[DFT (r2SCAN)] yttrium iron fluoride Y₁₁FeF₃₆ [P1]: incompressibility = 123 GPa
[DFT (r2SCAN)] B₄C [Cm]: incompressibility = 246 GPa [experimental value: B4C (rhombohedral, R-3m): bulk modulus 254 GPa (298 K)]